Simulation summary

Within r2SCAN+rVV10, the AlInAs₂ (112) [zincblende (110)]/ZnGeAs₂ (110) heterojunction, coincidence cell 2 (remark: not checked against measurements) is found to have a ΔEv (AlInAs₂ relative to ZnGeAs₂) of -0.21 eV and a ΔEc (AlInAs₂ relative to ZnGeAs₂) of 0.33 eV.
the hexagonal Si₃N₄ (112̄0)/AlN (101̄0) heterojunction was studied in r2SCAN+rVV10 with HSE06 band edges, where its ΔEv (Si₃N₄ relative to AlN) equals -0.43 eV and its ΔEc (Si₃N₄ relative to AlN) equals -0.28 eV.